DFT results

Compound & Symmetry & Functional & Result \\
\hline
Lu(CH₃ON)₂(HCO₂)₃ & #5 & r2SCAN & NLO coefficient d_powder 0.24 pm/V; maximum SHG coefficient d for parallel pump and harmonic polarizations 0.37 pm/V; nonlinear optical Miller delta δ_M 0.060 pm/V \\
MgZn₄S₅ & #156 & r2SCAN & NLO coefficient d_powder 3.74 pm/V; maximum SHG coefficient d for parallel pump and harmonic polarizations 6.66 pm/V; nonlinear optical Miller delta δ_M 0.057 pm/V \\
CuAu-ordered InGaP₂ & #115 & r2SCAN & NLO coefficient d_powder 48.6 pm/V; maximum SHG coefficient d for parallel pump and harmonic polarizations 66.4 pm/V; nonlinear optical Miller delta δ_M 0.075 pm/V \\
Ca4HoO(BO3)3 & Cm & r2SCAN & NLO coefficient d_powder 1.45 pm/V; maximum SHG coefficient d for parallel pump and harmonic polarizations 2.17 pm/V; nonlinear optical Miller delta δ_M 0.175 pm/V \\
AlPS4 & P-42c & r2SCAN & NLO coefficient d_powder 6.25 pm/V; maximum SHG coefficient d for parallel pump and harmonic polarizations 8.54 pm/V; nonlinear optical Miller delta δ_M 0.202 pm/V \\
MgHgSe₂ & #8 & r2SCAN & NLO coefficient d_powder 36.4 pm/V; maximum SHG coefficient d for parallel pump and harmonic polarizations 50.7 pm/V; nonlinear optical Miller delta δ_M 0.201 pm/V \\
(H₃O)In(HPO₃)₂ & #186 & r2SCAN & NLO coefficient d_powder 0.34 pm/V; maximum SHG coefficient d for parallel pump and harmonic polarizations 0.40 pm/V; nonlinear optical Miller delta δ_M 0.085 pm/V \\
InAl₃P₄ & #215 & r2SCAN & NLO coefficient d_powder 20.8 pm/V; maximum SHG coefficient d for parallel pump and harmonic polarizations 28.4 pm/V; real part of the refractive index 2.801; nonlinear optical Miller delta δ_M 0.065 pm/V \\